First-principles data

Pb_Ga (4-fold site) in Ba2Au4ZnGa3 (space group C222, No. 21) (1/9 substitution) was studied in r2SCAN meta-GGA, where its DOS within ~0.4 eV of EF equals 0.476 states/eV per atom.
Ti4NiAgAl6 (space group Imm2, No. 44) was studied in r2SCAN+rVV10, where its DOS within ~0.4 eV of EF equals 0.640 states/eV per atom.
A neutral Sb vacancy in Pd3Sb2S2 (space group I213) (28-atom cell) was studied in WC, where its DOS within ~0.4 eV of EF equals 0.316 states/eV per atom.
ZnGa2S4 (space group Cm, No. 8) was studied in DFT-LDA, where its DOS within ~0.4 eV of EF equals 0.095 states/eV per atom.
A neutral Au vacancy (next to 6 Bi and 2 Rh) in RhAu2Bi4 (space group C2/m) (28-atom cell) was studied in DFT (PBEsol), where its DOS within ~0.4 eV of EF equals 0.495 states/eV per atom.
In_Ti in MAX-phase Ti2GaN (with 2.78% indium) was studied in rMS-RPBEl, where its DOS within ~0.4 eV of EF equals 0.415 states/eV per atom.
ordered Ba0.25Sr0.5Ca0.25MgCoGa2 (space group I4/mmm, No. 139) was studied in HISS, where its DOS within ~0.4 eV of EF equals 0.403 states/eV per atom.
Cr3FeCo8 (space group Cm) was studied in HSE06 hybrid DFT (remark: doubtful: the cells may be in different spin or electronic states, so their differences needn't come from the stated change), where its DOS within ~0.4 eV of EF equals 0.687 states/eV per atom.